Simulation summary

formula	space group	system	method	shortest Sb···Sb pair distance d<sub>min</sub> [Å]
SbSe<sub>11</sub>Cl<sub>6</sub>	P1	dopants on nearby sites	rVV10	3.076
rhodium aluminum antimonide (Rh<sub>8</sub>Al<sub>7</sub>Sb)	I4/mmm	dopants on nearby sites	DFT-r2SCAN	3.332
Sn<sub>6</sub>Rh<sub>6</sub>SbS<sub>5</sub>	P-1	pair in the middle configuration	DFT-r2SCAN	4.061
ZnHg<sub>2</sub>Cd<sub>3</sub>SbSe<sub>5</sub>	P1	pair in the middle configuration	DFT-r2SCAN	2.965
Ag<sub>3</sub>Rb<sub>3</sub>SbSe<sub>8</sub>	P1	pair in the middle configuration	DFT-r2SCAN	2.936